Computed values

According to r2SCAN with a full core hole, an O atom (neighbours Ga at 1.89 Å (which has 4 O), In at 2.11 Å (5 O), In at 2.21 Å (6 O), In at 2.41 Å (6 O)) in amorphous indium-gallium oxide (2:1 In:Ga) (no defects, quench #3, broadening = 1 eV, energy calibrated to expt. ZnO peak) (remark: such values missed their lab check; a learned potential made the glass) has a X-ray absorption onset E_onset at the O K edge (0.25 Mb criterion) of 531.41 eV, a centre of gravity of the oxygen K-edge X-ray absorption spectrum over 528–548 eV of 538.64 eV, a photon energy of the 1st of 3 absorption maxima at the oxygen K edge of 533.5 eV, an absorption peak position E_peak at the O K edge (peak 2 of 3) of 535.9 eV and an oxygen K-edge NEXAFS peak position (3rd peak out of 3) of 539.1 eV.
At the r2SCAN with a full core hole level, a hydroxyl's O at interstitial H (charge +1) in underdense amorphous InGaZnO4 of density 5.24 g/cm³ (remark: such values missed their lab check; a learned potential made the glass; some sites aren't minima in HSE06; some sites include a lasting rearrangement of the glass) shows an average O K-edge NEXAFS onset energy (6 sites each bonded to 2 In and 1 Zn, 0.25 Mb cross-section criterion, 1 eV broadening, aligned using the experimental ZnO peak) of 533.30 eV, an average O K-edge NEXAFS onset energy (5 sites each bonded to 1 In and 1 Ga, 0.25 Mb cross-section criterion, 1 eV broadening, aligned using the experimental ZnO peak) of 533.47 eV, an O K-edge XAS onset energy averaged over the 3 sites coordinated by 1 In, 1 Ga and 1 Zn (at a cross section of 0.25 Mb, broadened by 1 eV, aligned to the experimental ZnO peak) of 533.87 eV, a ⟨E_onset⟩ of the O K edge (mean of 3 sites coordinated to 3 Zn, σ_abs = 0.25 Mb, broadening 1 eV, aligned to exp. ZnO peak) of 533.56 eV and a centre of gravity of the oxygen K-edge absorption spectrum over 528–548 eV, with 1 eV broadening and calibration to the measured peak of ZnO, averaged across 36 sites of 539.30 eV.
At the r2SCAN with half a core hole level, an O atom (neighbours Ga at 1.83 Å (which has 4 O), Ga at 1.85 Å (4 O), Zn at 1.96 Å (4 O)) in amorphous Ga-Zn oxide (Ga:Zn = 2:1) (defect-free, quenched sample 8, 1 eV broadening, energy scale calibrated to ZnO's measured peak) (remark: such values missed their lab check; a learned potential made the glass) shows a X-ray absorption onset E_onset at the O K edge (0.25 Mb criterion) of 532.52 eV, a centre of gravity of the oxygen K-edge X-ray absorption spectrum over 528–548 eV of 539.27 eV, a photon energy of the 1st of 2 absorption maxima at the oxygen K edge of 536.0 eV and an absorption peak position E_peak at the O K edge (peak 2 of 2) of 538.0 eV.
At the r2SCAN with half a core hole level, an O atom (of a hydroxyl; neighbours Ga at 1.89 Å (which has 4 O), Zn at 2.03 Å (4 O); H at 0.999 Å; 1.0 Å from the defect) at interstitial H (charge +1; as a hydroxyl; nearest metals Ga at 2.4 Å, Zn at 2.4 Å, Zn at 2.5 Å, Zn at 2.9 Å and Zn at 3.0 Å) in amorphous Ga-Zn oxide (Ga:Zn = 1:2) (1 eV broadening, energy scale calibrated to ZnO's measured peak) (remark: such values missed their lab check; a learned potential made the glass; includes a lasting rearrangement of the glass) shows a X-ray absorption onset E_onset at the O K edge (0.25 Mb criterion) of 533.51 eV, a centre of gravity of the oxygen K-edge X-ray absorption spectrum over 528–548 eV of 540.30 eV, a photon energy of the 1st of 2 absorption maxima at the oxygen K edge of 537.6 eV and an absorption peak position E_peak at the O K edge (peak 2 of 2) of 540.2 eV.
At the r2SCAN with a full core hole level, an O atom (of a hydroxyl; neighbours Zn at 2.03 Å (which has 4 O), Zn at 2.11 Å (5 O), In at 2.18 Å (6 O); H at 0.983 Å; 0.98 Å from the defect) at interstitial H (charge +1; as a hydroxyl; nearest metals In at 2.5 Å, Zn at 2.5 Å, Zn at 2.5 Å, Ga at 2.9 Å and In at 3.2 Å) in amorphous In-Ga-Zn oxide (In:Ga:Zn = 1:1:2) (1 eV broadening, energy scale calibrated to ZnO's measured peak) (remark: such values missed their lab check; a learned potential made the glass) shows a X-ray absorption onset E_onset at the O K edge (0.25 Mb criterion) of 533.85 eV, a centre of gravity of the oxygen K-edge X-ray absorption spectrum over 528–548 eV of 539.20 eV, a photon energy of the 1st of 2 absorption maxima at the oxygen K edge of 536.1 eV and an absorption peak position E_peak at the O K edge (peak 2 of 2) of 540.3 eV.
According to r2SCAN with half a core hole, an O atom (neighbours Ga at 1.84 Å (which has 4 O), Ga at 1.85 Å (4 O), Zn at 1.98 Å (4 O)) in amorphous In-Ga-Zn oxide (In:Ga:Zn = 2:1:2) (defect-free, quenched sample 7, 1 eV broadening, energy scale calibrated to ZnO's measured peak) (remark: such values missed their lab check; a learned potential made the glass) has a X-ray absorption onset E_onset at the O K edge (0.25 Mb criterion) of 532.78 eV, a centre of gravity of the oxygen K-edge X-ray absorption spectrum over 528–548 eV of 539.09 eV, a photon energy of the 1st of 2 absorption maxima at the oxygen K edge of 536.1 eV and an absorption peak position E_peak at the O K edge (peak 2 of 2) of 538.7 eV.
At the r2SCAN with a full core hole level, an O atom (neighbours Ga at 1.91 Å (which has 5 O), Ga at 2.13 Å (5 O), Ga at 2.23 Å (5 O), In at 2.25 Å (5 O)) in a-InGaZnO (In:Ga:Zn = 4:2:3) (no defects, quench #6, broadening = 1 eV, energy calibrated to expt. ZnO peak) (remark: such values missed their lab check; a learned potential made the glass) shows a X-ray absorption onset E_onset at the O K edge (0.25 Mb criterion) of 532.21 eV, a centre of gravity of the oxygen K-edge X-ray absorption spectrum over 528–548 eV of 538.36 eV, a photon energy of the 1st of 2 absorption maxima at the oxygen K edge of 534.5 eV and an absorption peak position E_peak at the O K edge (peak 2 of 2) of 540.7 eV.
At the r2SCAN with a full core hole level, an O atom (neighbours Zn at 1.92 Å (which has 4 O), In at 2.07 Å (5 O), In at 2.10 Å (6 O), In at 2.42 Å (6 O); 1.86 Å from the defect) at an O vacancy (charge +2; the missing O was bonded to 3 In and 1 Zn; nearest metals Zn at 1.9 Å, In at 2.3 Å, In at 2.6 Å, In at 2.7 Å and In at 3.2 Å) in amorphous indium-zinc oxide (2:1 In:Zn) (1 eV line broadening, absolute energy scale set by the measured peak of ZnO) (remark: such values missed their lab check; a learned potential made the glass) shows a X-ray absorption onset E_onset at the O K edge (0.25 Mb criterion) of 531.94 eV, a centre of gravity of the oxygen K-edge X-ray absorption spectrum over 528–548 eV of 538.38 eV, a photon energy of the 1st of 3 absorption maxima at the oxygen K edge of 533.7 eV, an absorption peak position E_peak at the O K edge (peak 2 of 3) of 537.5 eV and an oxygen K-edge NEXAFS peak position (3rd peak out of 3) of 544.3 eV.